Computed values

Mg$_3$Br$_4$Cl$_2$ (C2/m) by HSE06 hybrid DFT → calculated smallest direct band-gap energy E$_g$,dir 5.96 eV
TlCaSiF$_7$ (Cmcm) by HSE06 hybrid DFT → calculated smallest direct band-gap energy E$_g$,dir 4.43 eV
NaTi2Te2Se (R-3m) by r2SCAN meta-GGA → ΔE$_f$ -1.0 eV/atom
CsC2N3 (P-62m) by r2SCAN+rVV10 → volumetric mass density 3.47 g/cm3, signed distance to the hull of all other phases (positive above) 7 meV/atom, cohesive energy 5.37 eV/atom
ZnSn$_2$Sb$_2$ (P$\bar{3}$m1) by r2SCAN meta-GGA → volumetric mass density 6.73 g/cm3, signed distance to the hull of all other phases (positive above) 194 meV/atom, cohesive energy 2.51 eV/atom, total DOS at the Fermi energy 0.37 per eV per atom
MnSO4 (Cmcm) by r2SCAN+U+rVV10 → calculated bandgap 4.8 eV
Mn2AlSi (I4/mmm) by r2SCAN meta-GGA → ΔE$_f$ -0.3 eV/atom
LaAgTiO$_4$ (P4/nmm) by HSE06 hybrid DFT → calculated smallest direct band-gap energy E$_g$,dir 3.13 eV, volumetric mass density 6.37 g/cm3, signed distance to the hull of all other phases (positive above) 78 meV/atom
NdOs$_2$Si$_2$ (I4/mmm) by DFT (PBE) → volume per atom 18 A^3/atom
TiZr2I6 (P-3m1) by r2SCAN+rVV10 → volumetric mass density 5.86 g/cm3, signed distance to the hull of all other phases (positive above) 29 meV/atom, cohesive energy 3.82 eV/atom, total DOS at the Fermi energy 0.09 per eV per atom
Rb3YCl6 (P21/c) by HSE06 hybrid DFT → volume per atom 35 A^3/atom
CsSrBr3 (Cmcm) by DFT (PBE) → volumetric mass density 3.71 g/cm3, signed distance to the hull of all other phases (positive above) 5 meV/atom, cohesive energy 3.33 eV/atom
ordered Cs$_{0.75}$K$_{1.25}$O (Cm), spin-paired calculation by r2SCAN meta-GGA → volumetric mass density 3.47 g/cm3, cohesive energy 2.60 eV/atom
CsCuMnF6 (C2/c) by r2SCAN meta-GGA (remark: the magnetic order is undecided) → net magnetization 0.0 Bohr magnetons per atom
CsSiBO$_4$ (Pnma) by r2SCAN0 → net magnetization 0.0 Bohr magnetons per atom
Ni$_3$O$_4$ (Cmmm) by r2SCANh → volume per atom 10 A^3/atom
ordered Sc$_{0.5}$Al$_{0.5}$N (R$\bar{3}$m) by HSE06 hybrid DFT → calculated bandgap 1.9 eV
OsSBr$_9$ (R3) by r2SCAN with spin-orbit coupling, self-consistent → magnetic anisotropy constant K (r²SCAN, self-consistent) 2.12 MJ/m³, self-consistent r2SCAN magnetic anisotropy energy per magnetic atom 4.923 meV
LuWO$_4$Cl (P$\bar{1}$) by r2SCAN meta-GGA → ΔE$_f$ -2.8 eV/atom
K$_2$LiLaBi$_2$ (P$\bar{4}$m2) by HSE06 hybrid DFT → calculated bandgap 1.5 eV
Nd$_2$LuO$_4$I (P4/mmm) by DFT (PBE) → volume per atom 19 A^3/atom
Li2YPt2As2 (R-3m) by r2SCAN meta-GGA → volume per atom 18 A^3/atom
RbAs3O4Cl2 (P1) by r2SCANh → ΔE$_f$ -1.4 eV/atom
PdRb2I5 (P4/mmm) by HSE06 hybrid DFT → calculated smallest direct band-gap energy E$_g$,dir 0.69 eV